ordered InSe0.75S0.25 (space group P63mc, #186) (at T = 300 K) was studied in r2SCAN+rVV10, where its 50% thermal conductivity accumulation frequency at 100 nm grain size equals 51 cm⁻¹ and its 90% thermal conductivity accumulation frequency at 100 nm grain size equals 84 cm⁻¹.